Simulation summary

m-ZrO2, oxygen interstitial, charge 0, on the O site with 3 Zr at 2.05 to 2.16 Å, atom: Zr with 8 O at 2.09 to 2.31 Å, 2.2 Å from the defect; PBEsol ΔSCF on r2SCAN geometries (remark: such values missed their lab check, which had only other elements); Zr 3d core-level shift relative to the perfect crystal 0.22 eV